First-principles data

Compound, Case, Theory, Remark, Result
"freestanding ZrO₂ membrane with (100) faces and 6 cation layers, derived from the antipolar orthorhombic Pbca polymorph", "planes indexed using lattice constants 10.1, 5.3, 5.1 Å, after adsorption of 4 H₂O on each face of the 27 Å² cell", r2SCAN+rVV10, this method missed its lab check, "surface energy σ (mean of both faces, relative to the crystal and free H2O at 0 K) -0.99 J/m2; adsorption energy per H₂O relative to the bare film (negative if favorable) -1.298 eV"
vacuum-separated HfO₂ (110) slab containing 3 cation planes and constructed from the non-centrosymmetric orthorhombic structure (space group Pca2_1), "bulk polarization along c, pristine surfaces", LDA on r2SCAN+rVV10 geometries, not checked against measurements; it may have no barrier to the lower form; only metastable, surface energy σ (mean of both faces) 2.13 J/m2; relative energy ΔE referenced to monoclinic P21/c bulk 1662.7 meV per cation; size of the vacuum-level shift from one face to the other 0.01 eV
vacuum-separated Hf₀.₅Zr₀.₅O₂ (001) slab containing 6 cation planes and constructed from the non-centrosymmetric orthorhombic structure (space group Pca2_1), "polar axis c, Hf and Zr in alternate planes, at -3% biaxial strain, with 1 × (OH⁻ added on the positive face and H⁺ added on the negative face) per 25 Å² cell", HSE06 on r2SCAN+rVV10 geometries, not checked against measurements, "surface energy σ (mean of both faces, relative to the equally strained crystal and free H2O at 0 K) 1.22 J/m2; energy relative to the bulk monoclinic (P21/c) phase without strain and free H2O at 0 K 475.6 meV per cation; energy of the equally strained parent crystal relative to the unstrained bulk monoclinic (P21/c) phase 161.2 meV per cation"